Calculated properties

Compound  Space group  Functional  Result
monoclinic Pa2SnS6  C2/c, No. 15  r²SCAN+rVV10 shifted to the HSE06 gap  refractive index extrapolated to infinite wavelength 2.73; electronic dielectric constant 7.44; 589 nm refractive index 3.17; long-wavelength birefringence 0.177; optical birefringence at 589 nm 0.268; direct optical absorption onset E_onset at 1 μm⁻¹ 2.29 eV
cubic Bi2Pd2O7  Fd-3m, No. 227  r²SCAN shifted to the HSE06 gap  refractive index extrapolated to infinite wavelength 2.98; electronic dielectric constant 8.89; 589 nm refractive index 3.47; direct optical absorption onset E_onset at 1 μm⁻¹ 1.84 eV; computed absorption onset relative to the band gap 0.21 eV; direct optical absorption onset E_onset at 10 μm⁻¹ 2.32 eV
RbCaCdBr5  C2/c  r²SCAN+rVV10 shifted to the HSE06 gap  refractive index extrapolated to infinite wavelength 1.74; electronic dielectric constant 3.04; 589 nm refractive index 1.78; long-wavelength birefringence 0.036; optical birefringence at 589 nm 0.041; Abbe coefficient 29
Rb2Re3S6  C2/c  r²SCAN shifted to the HSE06 gap  refractive index extrapolated to infinite wavelength 2.74; electronic dielectric constant 7.53; 589 nm refractive index 3.06; long-wavelength birefringence 0.072; optical birefringence at 589 nm 0.158; direct optical absorption onset E_onset at 1 μm⁻¹ 2.45 eV